V_O–Cl complex near the a-Al₂O₃/bixbyite In₂O₃(001) interface, in the bixbyite In₂O₃ region, d = 7.3 Å from interface 1 | HISS (remark: one site in one model; shallow levels aren't counted) | stable charge across the gap of bixbyite In2O3: 1 e